DFT results

- Cr-Mn-Pd compound CrMnPd6 (P4/mmm, tetragonal): r2SCAN minimum Cr–Pd interatomic distance 2.75 Å, minimum Mn–Pd interatomic distance 2.75 Å, first-neighbor distance r(Pd–Pd) 2.75 Å
- potassium sodium gold antimonide KNa3Au2Sb2 (Pm, monoclinic): r2SCAN+rVV10 calculated smallest direct gap 0.85 eV, calculated band-gap energy (incl. SOC) 0.47 eV
- strontium aluminum germanide SrAl3Ge (I4mm, tetragonal): r2SCAN stiffness matrix element C11 65.9 GPa, stiffness matrix element C12 46.0 GPa, stiffness matrix element C13 53.8 GPa, stiffness matrix element C33 84.6 GPa, stiffness matrix element C44 33.8 GPa, stiffness matrix element C66 28.8 GPa
- potassium indium ruthenium oxide K2In2RuO6 (C2/m, monoclinic): HSE06 calculated smallest direct gap 1.93 eV